O-deficient site (V_O) with 2 H added, close to the a-Al2O3/a-InGa3Zn2O8 interface, 4.9 Å into the amorphous InGa3Zn2O8 from interface 1 by hybrid DFT (HSE06) (remark: one site in one model; a lower structure may be missing; the passivant doesn't stay bonded at the defect; a nearby site is lower; a lower state of another sort isn't counted; includes a wider rearrangement of the stack; an unsure charge correction; not checked against measurements) => BE (positive if bound) vs. 2 separate interstitial H 5.5 Å into a-InGa3Zn2O8, EF set at the a-InGa3Zn2O8 VBM -0.36 eV, EB (bound if positive) relative to 2 separate interstitial H atoms at 5.5 Å in a-InGa3Zn2O8, for EF = E_midgap(a-InGa3Zn2O8) -0.36 eV